{"compound": "As4 Ga3 In1", "space_group": "No. 38", "method": "hybrid DFT (HSE06)", "energy of mixing from InAs and GaAs in the P42/mnm structure [meV/atom]": 18.68}
{"compound": "In3GaAs4", "space_group": "Amm2", "method": "PET-OMat-S+D3(BJ) (machine-learned potential)", "energy of mixing from InAs and GaAs in the P42/mnm structure [meV/atom]": 14.49}
{"compound": "As2 Ga1 In1", "space_group": "No. 65", "method": "DFT (r2SCAN)", "energy of mixing from InAs and GaAs in the P42/mnm structure [meV/atom]": 14.84}